RuCoNi2 [R-3m], (11-20) surface, 7.6 Å film; DFT-HSE06 (remark: doubtful: it includes the strain energy of another functional's geometry); surface energy 1.5 J m⁻²
SnPtMg2(0001) [P63/mmc], 12.6 Å slab; mTASK (remark: doubtful); vacuum work function 1.5 eV
Ru4V3Sc [P4/mmm]; DFT-r2SCAN; a-axis lattice constant 4.284 angstrom; unit cell dimension c 6.081 angstrom; crystallographic density D_x 8.959 g/cm3; mean NN distance 2.613 angstrom; average nearest-neighbor distance around V (CN = 8) 2.618 angstrom
Al3As2Sb [Pm], neutral As vacancy (site 3 of 4), 48-atom cell, from the pure elements; DFT-HSE06; E_form 4.5 eV